Crystal  Case  Method  Remark  Integrated spin density summed over all Hf sites [electrons]  Integrated spin density summed over all N sites [electrons]  Integrated spin density summed over all O sites [electrons]
ferroelectric orthorhombic hafnium oxide  nitrogen on the oxygen site (N_O), q = +2, S = 1/2, 3-fold coordinated O site with a mean Hf–O distance of 2.10 Å, approximate C1 symmetry  r²SCAN on HSE06 geometries  the electron may be partly the host's own  0.01  0.74  0.25